Simulation summary

- B2 Na1 O6 Rb2 Sc1 in P-3m1, trigonal: r2SCAN, on the structure from HSE06, of the electrons alone, at long wavelengths n (r²SCAN) 1.734, optical birefringence from the r2SCAN functional 0.123
- Na2B2O3(OH)2 in C2: r2SCAN, on the structure from r2SCAN, of the electrons alone, at long wavelengths n (r²SCAN) 1.527, optical birefringence from the r2SCAN functional 0.162
- C1 Ca2 F2 N2 in P21/m, monoclinic: r2SCAN, on the structure from HSE06, of the electrons alone, at long wavelengths n (r²SCAN) 1.650, optical birefringence from the r2SCAN functional 0.263
- potassium hexatitanate in C2/m, monoclinic: r2SCAN, on the structure from HSE06, of the electrons alone, at long wavelengths n (r²SCAN) 1.911, optical birefringence from the r2SCAN functional 0.456